formula, system, method, remark, specific resistance [fΩ m²], mean electron reflection probability [%], Landauer–Büttiker conductance per unit area [×10¹⁵ S/m²]
two hcp ruthenium(0001) electrodes joined by 7 fluorine atoms per square nanometre, "listed from the bottom up, close-packed rows parallel", PBEsol + Landauer transport, the same calculation in r2SCAN missed its lab check on sharp joins of pure metals; an idealized interface, 0.642, 52.0, 0.8103
Os-rich 1/2[1 -1 1](1 1 1) APB in CsCl-type OsAl, -, PBEsol + Landauer transport, the same calculation in r2SCAN missed its lab check on pure metals' clean boundaries, 3.36, 82.4, 0.2454